| crystal | symmetry | theory | result |
|---|---|---|---|
| Na$_2$Al$_2$Si$_2$Te$_2$Se$_5$S | P1, triclinic | r2SCAN+rVV10 | mass per unit volume 3.61 g cm⁻³; cohesive energy 3.76 eV per atom |
| NiTiF8 | C2/c | r2SCAN+rVV10 | mass per unit volume 3.68 g cm⁻³; E$_{compound}$ − E$_{competing}$ phases 8 meV/atom; cohesive energy 4.32 eV per atom |